Computed values

Q: What does RPBE//rev-vdW-DF2 give for the reaction Ru(acac)3* + O* → Ru(CH3C(O)CHC(CH2)O)(acac)2* + OH* on Ru(0001) precovered with 5.0 O per nm² (1.59 nm² cell, acac: acetylacetonate) (remark: the clean surface's cell may differ in width)?
A: The transition-state energy relative to that on the clean surface, both referenced to the gas phase is 1.40 eV.